C10H10F6IN2P (C2/m), -0.5% biaxial strain in the (100) plane | rVV10 (remark: doubtful) | hole mass (harmonic mean over directions) 1.633 m_e
Ca2Sr2SiGe (P-4m2) | r²SCAN (remark: doubtful) | hole mass (harmonic mean over directions) 0.634 m_e
chalcopyrite copper aluminum disulfide, +0.5% biaxial strain in the (001) plane | r²SCAN | hole mass (harmonic mean over directions) 0.881 m_e | energy relative to the unstrained cell 0.240 meV/atom | mean in-plane stress, positive in tension 0.494 GPa [observed: unstrained CuAlS2 (I-42d): hole mass 1.1 m_e (single crystal, heavy holes, topmost valence band V1, from exciton translation mass 1.0-1.3, exciton reflectivity analysis)]
C26H10N4Se4 (P-1), on the lattice of C26H10N4S4 | rVV10 (remark: doubtful: the gap is so narrow that the bands may be inverted) | hole mass (harmonic mean over directions) 1.422 m_e
SnTiF6 (Fm-3m) | r²SCAN | hole mass (harmonic mean over directions) 0.661 m_e | median energy of the optical transitions 6.339 eV
MgHgGe2P4 (I-4) | TM | hole mass (harmonic mean over directions) 0.287 m_e
AgGa4AlSe8 (P-42m), on the lattice of AgIn4AlSe8 | r²SCAN (remark: doubtful) | hole mass (harmonic mean over directions) 1.368 m_e
AuGaBrI3 (P1) | r2SCAN+D3(BJ) (remark: doubtful: this method may have relaxed the cell to another structure than the given one) | hole mass (harmonic mean over directions) 1.052 m_e
Pb3ZrTi2O9 (Cm) | GGA-PBEsol | hole mass (harmonic mean over directions) 0.526 m_e
InGeS3 (C2/m) | r2SCAN+D3(BJ) (remark: doubtful) | hole mass (harmonic mean over directions) 0.853 m_e
oxygen (C2/m), at 6 GPa | PBEsol+D3(BJ) (remark: doubtful) | hole mass (harmonic mean over directions) 1.988 m_e
C14H22CuN4 (P-1) | PBEsol+SOC (remark: doubtful) | hole mass (harmonic mean over directions) 7.600 m_e
Mg3Pb3Se5Te (P3m1) | HLE16 | hole mass (harmonic mean over directions) 1.576 m_e
C18H12 (C2/c) | SCAN+rVV10 | hole mass (harmonic mean over directions) 1.959 m_e
carbon ditelluride (R-3m) | r2SCAN+D3(BJ) | hole mass (harmonic mean over directions) 0.408 m_e | elastic constant C11 10.25 GPa | elastic constant C12 6.71 GPa | elastic constant C13 0.28 GPa | elastic constant C33 28.83 GPa
chalcopyrite AgAlS2 (I-42d), +1.5% shear strain between [110] and [001] | GGA-PBEsol | hole mass (harmonic mean over directions) 0.695 m_e | energy relative to the unstrained cell 0.373 meV/atom | shear stress 0.380 GPa
Au3Cu3P2S8 (P1) | PBEsol+D3 (remark: doubtful) | hole mass (harmonic mean over directions) 1.251 m_e
LuInOSe2 (P4/nmm) | r2SCAN+SOC | hole mass (harmonic mean over directions) 0.459 m_e
Cd2ZnSSe2 (Cmc21), +2.4% uniaxial strain along [100], other dimensions held | r²SCAN | hole mass (harmonic mean over directions) 0.360 m_e | energy relative to the unstrained cell 3.460 meV/atom | uniaxial stress, positive in tension 2.033 GPa
cesium uranyl chloride (C2/m), +1.5% biaxial strain in the (001) plane | r²SCAN (remark: doubtful) | hole mass (harmonic mean over directions) 5.930 m_e
KLaSiSe2S2 (P21) | SCAN+rVV10 | hole mass (harmonic mean over directions) 1.394 m_e
Br3F (Cmc21) | v2-sregTM | hole mass (harmonic mean over directions) 3.489 m_e
alpha-CsPbI3 (Pm-3m) | GGA-PBEsol | hole mass (harmonic mean over directions) 0.115 m_e
Li2TlICl2 (I-42m) | AM05 | hole mass (harmonic mean over directions) 1.190 m_e